First-principles data

According to ωB97X-D3(BJ), the transition state of the gas-phase abstraction Si(CH3)3(N(CH3)2) + CH3 → Si(CH3)3(N(CH2)(CH3)) + CH4 (on the doublet potential energy surface) has a modulus of the imaginary frequency ω‡ of 1466 1/cm, a total Hirshfeld charge of the reactant 1 fragment of 0.06 e and a Nα − Nβ on the first reactant fragment of 0.45.